At the r²SCAN level, a neutral Te vacancy in Cs2Mn3Te4 [Ibam] (36-atom cell, from the pure elements) (remark: not the ground state) shows an E_form of 3.4 eV. At the DFT-LDA level, Ti₂NiZn₅ [I4/mmm] shows a computed electronic band gap of 0.0 eV. At the r²SCAN+D3(BJ) level, Pt3Cu4 [R3m] shows a DOS within ~0.2 eV of EF of 0.459 states/eV per atom. According to HSEsol, ordered SrS₀.₈Se₀.₂(100) [C2/m] (t_film = 6.1 Å) (remark: doubtful: it includes the strain energy of another functional's geometry) has a surface energy σ of 1.2 J m-2.